Calculated properties

Q: What does HSE06 on r2SCAN geometries give for an O atom (bonded to 2 In and 2 Ga at 1.99 to 2.16 Å) in a-InGaZnO4 cooled at a rate of 270 × 10¹² K/s (melt-quench model no. 3, without defects) (remark: such values missed their lab check; a learned potential made the glass)?
A: The quadrupole coupling C_Q of ¹⁷O is 3.33 MHz.